Computed values

When O2 S1 Se1 Te2 (#6) (-2% biaxial strain in the (001) plane) is calculated with CAM-B3LYP, the absorption edge at α = 10 μm⁻¹ is 5.686 eV, the 589 nm reflectivity is 18.90 %, the 589 nm refractive index is 2.538, the k at 589 nm is 0.000, the 193 nm refractive index is 4.307 and the k at 193 nm is 1.477.
When CdSnO3 (R-3c) (+2% biaxial strain in the (0001) plane, other dimensions held) is calculated with HSE06, the absorption edge at α = 10 μm⁻¹ is 3.515 eV, the 589 nm reflectivity is 13.02 %, the 589 nm refractive index is 2.129, the k at 589 nm is 0.001, the 193 nm refractive index is 2.247 and the k at 193 nm is 0.548.
We ran TASK on Ruddlesden-Popper strontium orthostannate (#139) (at 3 GPa) and found that its absorption edge at α = 10 μm⁻¹ is 6.115 eV, its 589 nm reflectivity is 7.827 %, its 589 nm refractive index is 1.777, its k at 589 nm is 0.000, its 193 nm refractive index is 2.118 and its k at 193 nm is 0.196.
When Cl2 H8 N4 Zn1 (#12) is calculated with SOGGA11 (remark: doubtful: it relaxed to a cell whose proportions differ from the given one's by over 8%), the absorption edge at α = 10 μm⁻¹ is 5.147 eV, the 589 nm reflectivity is 5.201 %, the 589 nm refractive index is 1.591, the k at 589 nm is 0.000, the 193 nm refractive index is 1.894 and the k at 193 nm is 0.361.